Simulation summary

formula  space group  case  functional  result
β-Ga2O3  C2/m  Ca on Ga's site next to interstitial H, charge +1, spin 1/2, on the Ga site with 6 O at a mean 2.00 Å, about C1 symmetry, nucleus: Ga with 6 O at 1.94 to 2.07 Å, 2.07 Å from the atom with the most spin  DD-PBE0 on HSE06 geometries  ⁶⁹Ga quadrupolar coupling constant CQ 16.7 MHz; ∫(ρ↑ − ρ↓) dV over the atom's Voronoi cell -0.005 electrons
wurtzite GaN  P6_3mc  S–vacancy complex (S_{N}–Vac_{Ga}), charge -1, spin 1/2, about C1 symmetry, nucleus: Ga with 4 N at 1.94 to 1.95 Å, 4.73 Å from the atom with the most spin  DFT-HSE06  ⁶⁹Ga quadrupolar coupling constant CQ -2.07 MHz; asymmetry parameter η 0.66; ∫(ρ↑ − ρ↓) dV over the atom's Voronoi cell 0.003 electrons; p-projected spin magnetization within the atom's PAW sphere 0.003 electrons; integrated d spin density inside the atomic PAW sphere 0.001 electrons
InGaZnO4  P2/m  Hf–Li complex (Hf_{In}–Li_{Zn}), Ga and Zn ordered in rows, charge +1, spin 1/2, on the In site with 6 O at a mean 2.19 Å, about C1 symmetry, nucleus: Ga with 5 O at 1.86 to 2.11 Å, 1.97 Å from the atom with the most spin, the higher in isotropic coupling's size of 2 such  r2SCAN on HSE06 geometries  ⁶⁹Ga quadrupolar coupling constant CQ 17.7 MHz; ∫(ρ↑ − ρ↓) dV over the atom's Voronoi cell -0.009 electrons